| Formula | Symmetry | Functional | Remark | Highest phonon wavenumber at q = 0 (without LO–TO splitting) [cm^-1] |
|---|---|---|---|---|
| Ir8Mn | I4/mmm | PBEsol | without LO-TO splitting | 224 |